Calculated properties

With PBE, we obtain for ordered Sn₀.₅Ge₀.₅Se (No. 166) (under biaxial strain of +0.5% in the (0001) plane) an E(ε) − E(0) of 0.349 meV per atom and a half-trace of the in-plane stress tensor (compression negative) of 0.437 GPa. With PET-MAD-S 1.6+D3(BJ) (machine-learned potential), we obtain for HfZrGeSiO8 (I-4) (-1.6% biaxial strain in the (001) plane) an E(ε) − E(0) of 8.407 meV per atom and a half-trace of the in-plane stress tensor (compression negative) of -8.554 GPa. Calculations on Ga₂Al₃NP₄ (No. 8) (under biaxial strain of -1% in the (100) plane) with PET-OMAD-S (machine-learned potential) yield an E(ε) − E(0) of 2.124 meV per atom and a half-trace of the in-plane stress tensor (compression negative) of -1.870 GPa. With PBEsol, we obtain for ordered Cd₀.₅Zn₀.₅O (No. 156) (under uniaxial strain of +2% in the [0001] direction) an E(ε) − E(0) of 2.055 meV per atom and a uniaxial stress σ (positive in tension) of 2.571 GPa. Calculations on YSc₆N₇ (No. 166) (-1.5% (0001) biaxial strain, out-of-plane dimension fixed) with PET-OMat-S (machine-learned potential) yield an E(ε) − E(0) of 8.266 meV per atom and a half-trace of the in-plane stress tensor (compression negative) of -7.594 GPa. Calculations on cubic LaAlO₃ (No. 221) (under biaxial strain of +1.5% in the (001) plane) with LDA yield an E(ε) − E(0) of 5.811 meV per atom and a half-trace of the in-plane stress tensor (compression negative) of 6.002 GPa. Calculations on SrPbTi₂O₆ (No. 44) (+3% strain along [001], no Poisson relaxation) with HSE06 (remark: doubtful: it includes the strain energy of another functional's geometry) yield an E(ε) − E(0) of 9.646 meV per atom. With PBEsol, we obtain for LiMnSeTe (Cm) (+3% uniaxial strain along [100]) (remark: doubtful) an E(ε) − E(0) of 2.620 meV per atom.